First-principles data

LaYGa2O6 in R32, No. 155 by SevenNet-0 (machine-learned potential) (remark: doubtful: the cell and its end members may not have kept one structure) → ΔH_mix relative to LaGaO3 (R-3c) and YGaO3 (R-3c) 8.296 meV/atom